* Fr2CdSe2 (Ibam), neutral H interstitial (H_i), 30 atoms per supercell, pure elements as reference: r²SCAN+D3(BJ)-ATM (remark: doubtful: it includes the strain energy of another functional's geometry) defect formation energy 2.0 eV
* SmCoSi3 (Fmm2), neutral Co-on-Sm antisite, 30-atom cell, from the pure elements: DFT-PBEsol defect formation energy 4.0 eV